First-principles data

## La3NbO4Se2F2 (space group Pnma)
r2SCAN meta-GGA results
shear modulus: 50.8 GPa
Young's modulus: 131 GPa
Poisson ratio: 0.29
density: 6.18 g/cm³
hydrostatic bulk modulus: 101 GPa
universal anisotropy index: 0.31

## hexagonal Sr3BO3As (space group P6_3/mmc)
r2SCAN meta-GGA results
shear modulus: 40.9 GPa
Young's modulus: 99.8 GPa
Poisson ratio: 0.22
density: 4.19 g/cm³
hydrostatic bulk modulus: 57.5 GPa
universal anisotropy index: 0.36

## hexagonal Sn6Ta6Hf (space group P6/mmm)
r2SCAN meta-GGA results
shear modulus: 85.7 GPa
Young's modulus: 211 GPa
Poisson ratio: 0.23
density: 12.2 g/cm³
hydrostatic bulk modulus: 128 GPa
universal anisotropy index: 0.13

## trigonal Ni4Ca2GeSi (space group P-3m1)
r2SCAN meta-GGA results
shear modulus: 42.4 GPa
Young's modulus: 109 GPa
Poisson ratio: 0.29
density: 5.05 g/cm³
hydrostatic bulk modulus: 79.4 GPa
universal anisotropy index: 2.1